Calculated properties

1. ferroelectric LiTaO3 (R3c), Cu on Li's site: DD-RSH-CAM (remark: this method missed its lab check on levels) zero phonon line (electron capture at charge +2) 4.80 eV, relaxation energy (electron capture at charge +2) 1.40 eV, mean phonon energy (electron capture at charge +2) 71 meV, lower bound on the Huang Rhys factor (electron capture at charge +2) 19.8, classical barrier to nonradiative capture (electron capture at charge +2) 2.06 eV, emission peak if radiative (electron capture at charge +2) 3.40 eV